Simulation summary

* surface dissociation step AlCl2* + * → AlCl* + Cl* on Al/Co-terminated CoAl(110): RPBE//rev-vdW-DF2 (remark: this method puts whole depositions too far uphill) energy change of the surface reaction, each species adsorbed on its own -0.22 eV
* face-centered cubic iridium, Sn–vacancy pair moving on the Ir sublattice, path: the lowest for long-range travel: GGA-PBEsol (remark: this method missed its lab check) minimum eigenvalue of ΔPij = Pij(saddle) − ⟨Pij(ground state)⟩, averaged over orientations, P being the elastic dipole tensor (positive for expansion) -0.2 eV, intermediate principal value of the saddle-point elastic dipole tensor relative to the orientation-averaged ground state (positive = expansive) 4.1 eV, maximum eigenvalue of the elastic dipole difference P_saddle − ⟨Pgs⟩, with ⟨ ⟩ the average over orientations (positive = expansive) 18.9 eV
* a-InGaZnO (In:Ga:Zn = 1:3:2), O atom (neighbours Ga at 1.83 Å (which has 4 O), Ga at 1.87 Å (4 O), Zn at 2.02 Å (4 O); 1.45 Å from the defect) at an O vacancy (charge +1; the missing O was bonded to 2 Ga and 1 Zn; nearest metals Ga at 1.6 Å, Zn at 1.9 Å, Ga at 2.5 Å, Ga at 3.0 Å and In at 3.5 Å): HSE06 on r2SCAN geometries (remark: a learned potential made the glass; it may ionize in a larger cell; this form is never the stable one in HSE06) s contribution to the local spin moment in the PAW sphere 0.013 electrons, p-orbital spin population in the atom's PAW sphere 0.038 electrons
* monoclinic zirconium oxide, H-H pair (H_i–H_i), charge -1, spin 1/2, about C1 symmetry, nucleus: Zr with 7 O at 2.04 to 2.31 Å, 4.01 Å from the atom with the most spin: DD-PBE0 on HSE06 geometries (remark: this charge is never the stable one) site spin magnetisation (Voronoi-cell integration) 0.023 electrons
* trifluoroacetylacetone (enol) adsorbed on TiN(111), with a full layer of NH in the places of the next N, coverage 1.08 per nm², intact: r2SCAN+rVV10 (remark: an idealized termination) smallest interatomic distance between non-bonded adsorbate O and surface H atoms 2.34 angstrom
* methylated a-SiO2 representing SiOCH, with surface densities of 2.8 nm⁻² for Si-CH3 and 1.4 nm⁻² for OH, reaction O-[C6H15Si]* + Ru(EtCp)2 → O-Ru(EtCp)* + [C6H15Si]EtCp (Ru(EtCp)2 = bis(ethylcyclopentadienyl)ruthenium) at a full inhibitor layer of butyl(dimethylamino)dimethylsilane (bound by SiMe2(nBu)(NMe2) + H* → SiC6H15* + C2H7N; 0.7 per nm²), 1.45 nm² supercell: HSE06-D3(BJ)//r2SCAN+rVV10 (remark: not checked against measurements; one patch of a glass that a learned potential made; the slab may have a lower form) E(adsorbed products) − E(separated reactants) 2.62 eV, ΔE, separated reactants → separated products 3.78 eV
* RhAl(110) surface (CsCl prototype) with one rhodium adatom per simulation cell, in-plane cell area 100 Å²: r2SCAN meta-GGA (remark: not checked against measurements; a wider cell would probably scatter more) share of surface-reflected electrons that conserve k∥ 0.90, interband share of electron reflection 0.08
* TaN [Fm-3m], in shear on (110) along [1-10], other stresses relaxed: GGA-PBEsol (remark: not checked against measurements; in r2SCAN the structure is unstable, or nearly so, even before it's strained; earlier instabilities weren't tested) γ_eng at τ_peak 16 %
* gas-phase reaction SeH(NEtMe) → Se + HNEtMe: PBE0-D3(BJ) (remark: not checked against measurements; the products need a change of spin) Δ‡H at 298 K (one step) 133.1 kJ/mol, entropy change from reactants to transition state at 298 K and 1 bar, one step -4 J/(mol K)
* alpha-AlF3 [R-3c], Mo on Al's site: DD-RSH-CAM lower limit of the stable charge states -1 e
* a-InGaZnO (In:Ga:Zn = 1:3:6), Zn atom (neighbours O at 1.97, 1.99, 2.00 and 2.03 Å; nearest metal Zn at 2.82 Å; 2.4 Å from the defect) at an O vacancy (charge +1; the missing O was bonded to 2 Ga and 1 Zn; nearest metals Ga at 1.1 Å, Ga at 2.1 Å, Zn at 2.4 Å, Zn at 3.1 Å and Zn at 3.6 Å): HSE06 on r2SCAN geometries (remark: a learned potential made the glass; this form is never the stable one in HSE06) s contribution to the local spin moment in the PAW sphere -0.001 electrons, p-orbital spin population in the atom's PAW sphere -0.001 electrons, net spin of d character in the atom's projector augmented-wave sphere 0.001 electrons
* Hf0.5Zr0.5O2 in the polar orthorhombic Pca2_1 structure with La replacing 6.25% and Ge replacing 3.12% of the cations, charge-balanced by vacancies on 1.56% of the O sites, zero stress, single Zr15Hf14La2GeO63 SQS, single domain, axis 1 ∥ long axis, axis 3 ∥ P (fluorite reference): r2SCAN+rVV10 (remark: not checked against measurements) e33 -1.24 C/m2, e31 -1.22 C/m2, e32 -1.29 C/m2, e15 -0.11 C/m2, e24 0.73 C/m2
* cubic NiAl (nickel monoaluminide) [Pm-3m, no. 221], isolated 0.72 nm thick (100) slab, 5 atomic planes, Al termination on each side, ordered H adsorption on the top surface at 6.1 atoms nm⁻²: r2SCAN meta-GGA relaxed interlayer spacing d_1,2 (layers numbered from the top) 1.348 angstrom, relaxed interlayer spacing d_2,3 (layers numbered from the top) 1.494 angstrom, relaxed interlayer spacing d_3,4 (layers numbered from the top) 1.492 angstrom
* cubic Nb (niobium metal) [Im-3m, no. 229], substitutional B dopant (B_Nb): RPBE (remark: not checked against measurements) relative formation energy of B (most stable site = 0) 1.42 eV
* fluorinated bixbyite Y2O3(111) surface with 3.1 bridging F/nm², etch step HCl(g) → Cl (on 3 Y) + H (on 1 O) (HCl splitting its H-Cl bond, starting over Y and O), 1.94 nm² surface cell: r2SCAN+rVV10 (remark: not checked against measurements; no saddle was found) reaction barrier relative to the initial structure of the pathway 0.00 eV
* pristine α-Al2O3(0001), ordered monolayer of the phosphonic acid C11H25O4P (R-PO(OH)2 → RPO3H* + H*, R = 11-hydroxyundecyl, H* on a surface anion), 5.11 molecules/nm², 1 per cell: rev-vdW-DF2 (remark: this kind of calculation missed its lab check; such changes were mostly too negative; protons moved, so the layer isn't quite the equation's product; includes a rearrangement of the surface) Φ_coated − Φ_uncoated (step in E_vac at zero band bending) -0.89 eV